Simulation summary

| crystal | space group | theory | result |
|---|---|---|---|
| orthorhombic Y₃MnO₇ | #20 | r²SCAN+U | Mn local moment 2.61 μB |
| NaAgInBr6 | P312 | r²SCAN+rVV10 | Ag local moment 0.30 μB; Br local moment 0.09 μB |